Calculated properties

Compound; Symmetry; Case; Functional; Remark; N↑ − N↓ in the atom's Voronoi cell [electrons]
Si; -; Ag substitutional (AgSi), charge -2, spin 1/2, about C1 symmetry, nucleus: Si with 4 Si at 2.35 to 2.36 Å, 3.84 Å from the atom with the most spin; r²SCAN on HSE06 geometries; -; 0.024
4H-SiC; -; missing Si atom neighboring F in an interstitial position (v_Si–F_i), 4H polytype, charge -2, spin 1/2, on the quasi-cubic site of Si, about Cs symmetry, nucleus: Si with 4 C at 1.83 to 1.90 Å, 1.83 Å from the atom with the most spin; DD-PBE0 on HSE06 geometries; -; 0.017
α-quartz SiO2; P3221; vacancy of O next to a vacancy of O, charge +1, spin 1/2, about C1 symmetry, nucleus: Si with 4 O at 1.58 to 1.81 Å, part of the defect, 4.85 Å from the atom with the most spin; HSE06; this charge is never the stable one; 0.000
β-Si3N4; -; missing Si atom neighboring O in an interstitial position (v_Si–O_i), charge +3, spin 1/2, about C1 symmetry, nucleus: Si with 4 N at 1.71 to 1.77 Å, 2.68 Å from the atom with the most spin; DD-PBE0 on HSE06 geometries; -; 0.018
monoclinic HfO2; -; La-on-Hf substitution (LaHf), charge +1, spin 1, about C1 symmetry, nucleus: Hf with 7 O at 2.02 to 2.45 Å, 2.05 Å from the atom with the most spin; DD-PBE0 on HSE06 geometries; a lower, rearranged state exists; -0.013